- InAlAs2 channel with an a-Hf0.9Ca0.1O1.9 dielectric: r2SCAN with hybrid band edges (remark: a learned potential made the glass; this method failed its lab check) CBM of Hf0.9Ca0.1O1.9 relative to InAlAs2 2.004 eV, VBM of InAlAs2 relative to Hf0.9Ca0.1O1.9 2.871 eV
- R32 Ni3S2(01-12) on R3m RbIO3(11-20): r2SCAN+rVV10 with HSE06 band edges (remark: this method failed a lab check: a barrier's change between two metals on one substrate) barrier height Φ_Bn 1.08 eV, barrier height Φ_Bp 2.51 eV
- single-layer HfSe2 on a PtTe2 electrode: r2SCAN+rVV10 with HSE06 band edges (remark: this method failed a lab check: a barrier's change between two contacts, against spectra) barrier height Φ_Bn 0.227 eV, barrier height Φ_Bp 0.909 eV
- PdCoO2/GaAs (110) Schottky contact: r2SCAN with HSE06 band edges (remark: this method failed a lab check: a barrier's change between two contacts on one III–V crystal; this method failed a lab check: a barrier's change between two nitrides or other such compounds on Si or Ge) barrier height Φ_Bn 0.25 eV, barrier height Φ_Bp 0.98 eV
- W/c-BN (110) Schottky contact: r2SCAN with HSE06 band edges (remark: this method failed its lab check) barrier height Φ_Bn 3.18 eV, barrier height Φ_Bp 2.60 eV
- Pm-3m Cu3Au(100) on I41/a SrWO4(001): r2SCAN+rVV10 with HSE06 band edges (remark: this method failed a lab check: a barrier's change between two metals on one substrate) barrier height Φ_Bn 1.15 eV, barrier height Φ_Bp 4.80 eV
- HfZn2 on 3C-SiC(001): r2SCAN with HSE06 band edges (remark: this method failed its lab check) barrier height Φ_Bn 0.48 eV, barrier height Φ_Bp 1.74 eV
- Gd3Si5/Ga2AsP (001) Schottky contact: r2SCAN with HSE06 band edges (remark: this method failed a lab check: a barrier's change between two contacts on one III–V crystal; this method failed a lab check: a barrier's change between two nitrides or other such compounds on Si or Ge; 4f levels left out) barrier height Φ_Bn 0.54 eV, barrier height Φ_Bp 1.27 eV
- YSe on Si(110): r2SCAN with HSE06 band edges (remark: this method failed its lab check) barrier height Φ_Bn 0.85 eV, barrier height Φ_Bp 0.27 eV
- Pm-3m YPd3(100) on P42/mnm MgF2(100): r2SCAN+rVV10 with HSE06 band edges (remark: this method failed a lab check: a barrier's change between two metals on one substrate) barrier height Φ_Bn 1.89 eV, barrier height Φ_Bp 7.74 eV
- Ta2Ni/SiGe (001) Schottky contact: r2SCAN with HSE06 band edges (remark: this method failed its lab check) barrier height Φ_Bn 0.66 eV, barrier height Φ_Bp 0.38 eV
- tetragonal WB (001)/rhombohedral Al2O3 (01-12) stack: r2SCAN+rVV10 with HSE06 band edges (remark: this method failed a lab check: a barrier's change between two metals on one substrate) barrier height Φ_Bn 3.67 eV, barrier height Φ_Bp 4.53 eV
- NiAs on AlGaN2(0001): r2SCAN with HSE06 band edges (remark: this method failed its lab check) barrier height Φ_Bn 1.24 eV, barrier height Φ_Bp 2.94 eV
- hexagonal LaZn5 (0001)/TiSi2-type RuAl2 (001) stack: r2SCAN+rVV10 with HSE06 band edges (remark: this method failed a lab check: a barrier's change between two metals on one substrate) barrier height Φ_Bn 0.73 eV, barrier height Φ_Bp -0.14 eV
- α-Ga (100)/hexagonal BeO (10-10) stack: r2SCAN+rVV10 with HSE06 band edges (remark: this method failed a lab check: a barrier's change between two metals on one substrate) barrier height Φ_Bn 4.83 eV, barrier height Φ_Bp 4.77 eV
- As_Ge or As_Si substitutional defect at the PtSi(110)/Si0.5Ge0.5(111) interface, 1.25×10¹⁴ cm⁻²: HSE06 (remark: a nearly equal site gives another shift; the Fermi level reaches a band edge; a lone dopant may differ; an idealized interface; the same calculation in r2SCAN failed its lab check) n-type SBH 0.92 eV, Schottky barrier height to p-type material, φ_Bp 0.00 eV